At the PBEsol level, In2AgSb (P4/mmm) shows a density of states within about 0.2 eV of the Fermi level of 0.441 states/eV per atom and a mean Fermi velocity of 9.778 10⁵ m/s.

According to BEEF-vdW, Pt5NiAu4 (P4/mmm) has a density of states within about 0.2 eV of the Fermi level of 0.822 states/eV per atom and a largest spin moment on one atom of 0.902 μB.

At the SG4 level, Pd4Cu5 (I4/mmm) shows a density of states within about 0.2 eV of the Fermi level of 0.566 states/eV per atom.

At the mBEEF level, W2ReSSe5 (Cm) (+3% biaxial strain in the (001) plane, other dimensions held) shows a density of states within about 0.2 eV of the Fermi level of 0.548 states/eV per atom.

According to HSE12s, TiNi2Al5 (Cm) has a density of states within about 0.2 eV of the Fermi level of 0.297 states/eV per atom.

According to HSE06, Zr4BN3 (Pm-3m) (under 4 GPa) has a density of states within about 0.2 eV of the Fermi level of 0.269 states/eV per atom.

According to r2SCAN, ordered Hf0.8Zr0.2Ag (P4/mmm) (remark: doubtful) has a density of states within about 0.2 eV of the Fermi level of 0.963 states/eV per atom.

At the r2SCAN level, Pt3TeSe3S2 (Cm) (-4.5% biaxial strain in the (010) plane, other dimensions held) shows a density of states within about 0.2 eV of the Fermi level of 0.193 states/eV per atom.

According to LDA, AuAg6 (R-3m) has a density of states within about 0.2 eV of the Fermi level of 0.278 states/eV per atom.

At the BLYP level, Sc3HfAg4 (P4/mmm) shows a density of states within about 0.2 eV of the Fermi level of 1.115 states/eV per atom.

At the rVV10 level, V5Se2 (I4/mmm) shows a density of states within about 0.2 eV of the Fermi level of 1.016 states/eV per atom.

At the MS-B86bl level, Ir7Al3 (C2/m) shows a density of states within about 0.2 eV of the Fermi level of 0.522 states/eV per atom.

According to SOGGA11, Zr3C4 (Immm) has a density of states within about 0.2 eV of the Fermi level of 0.420 states/eV per atom.

At the AM05 level, Ba3Mg3In2Ga (P-62m) (+2% biaxial strain in the (11-20) plane) shows a density of states within about 0.2 eV of the Fermi level of 0.927 states/eV per atom.

According to r2SCAN, Rh4NiSi2 (R-3m) has a density of states within about 0.2 eV of the Fermi level of 0.721 states/eV per atom, a shear modulus (Hill average) of 96.12 GPa, a Young's modulus (Hill average) of 254.0 GPa, an elastic constant C11 of 362.0 GPa, an elastic constant C12 of 192.2 GPa and an elastic constant C13 of 164.9 GPa.

At the PBEsol level, VPd7 (I4/mmm) ((110) in-plane biaxial strain of +3%, no out-of-plane cell relaxation) (remark: doubtful: the average over energy may be far from the value at the Fermi level itself, and can even change the other way) shows a density of states within about 0.2 eV of the Fermi level of 1.105 states/eV per atom.

According to SCAN, Mn6FeInO2 (Fm-3m) (-3.6% biaxial strain in the (001) plane) has a density of states within about 0.2 eV of the Fermi level of 0.492 states/eV per atom, a spin polarisation near the Fermi level of -39.89 % and a largest spin moment on one atom of 3.687 μB.

At the LAK level, Ni5CuAl4 (P4/mmm) (remark: doubtful) shows a density of states within about 0.2 eV of the Fermi level of 0.493 states/eV per atom.

According to AM05, W2MoCo3 (Pmm2) ((010)-plane biaxial strain: +2.4%) has a density of states within about 0.2 eV of the Fermi level of 1.228 states/eV per atom.

According to LDA, BaMgIn3 (I-4m2) has a density of states within about 0.2 eV of the Fermi level of 0.322 states/eV per atom.

According to WC, D022 VPt3 (I4/mmm) has a density of states within about 0.2 eV of the Fermi level of 0.929 states/eV per atom, a mean Fermi velocity of 3.093 10⁵ m/s, a spin polarisation near the Fermi level of 27.46 % and a largest spin moment on one atom of 0.529 μB. Experimentally, VPt3 (phase not stated) has an ordered moment of 1 μB (for V, 1.7 K, atomically ordered).

According to PBEsol, GdScSn (I4/mmm) has a density of states within about 0.2 eV of the Fermi level of 1.099 states/eV per atom, a spin polarisation near the Fermi level of 4.36 % and a largest spin moment on one atom of 6.962 μB.

According to HSE06, Pb3Ge2Sn (I-4m2) ((001)-plane biaxial strain: -0.75%) has a density of states within about 0.2 eV of the Fermi level of 0.185 states/eV per atom.

According to HSE12, Hf5Co (Cmmm) (on the lattice of Nb5Co) has a density of states within about 0.2 eV of the Fermi level of 0.620 states/eV per atom.